{"compound": "CsTl(BF4)2", "space_group": "I-4m2", "method": "PBE", "magnetic moment [μB per atom]": 0.0}
{"compound": "Ba5Pb3", "space_group": "I4/mcm", "method": "r2SCAN", "magnetic moment [μB per atom]": 0.0}
{"compound": "Ba3BeZr6Cl18", "space_group": "R-3c", "method": "r2SCAN+rVV10", "magnetic moment [μB per atom]": 0.0}
{"compound": "Cs2AgAs2O7", "space_group": "Cm", "method": "r2SCAN", "magnetic moment [μB per atom]": 0.0}
{"compound": "potassium fluoride", "space_group": "Fm-3m", "method": "r2SCAN+U+rVV10", "magnetic moment [μB per atom]": 0.0}
{"compound": "CsFe2F6", "space_group": "Imma", "method": "r2SCAN+U", "magnetic moment [μB per atom]": 0.0}
{"compound": "cerium hexaboride", "space_group": "Pm-3m", "method": "r2SCAN", "remark": "the magnetic order is undecided", "magnetic moment [μB per atom]": 0.0}
{"compound": "MgMnF5", "space_group": "P-1", "method": "r2SCAN+U", "magnetic moment [μB per atom]": 0.0}
{"compound": "Tl2SiBr6", "space_group": "Fm-3m", "method": "PBE", "magnetic moment [μB per atom]": 0.0}
{"compound": "Cs2CdRuTe4", "space_group": "I-42m", "method": "r2SCAN+rVV10", "magnetic moment [μB per atom]": 0.0}
{"compound": "Ac2NiCoO6", "space_group": "Fm-3m", "method": "r2SCAN", "magnetic moment [μB per atom]": 0.3}
{"compound": "MnOsF6", "space_group": "R-3", "method": "r2SCAN+U", "magnetic moment [μB per atom]": 0.4}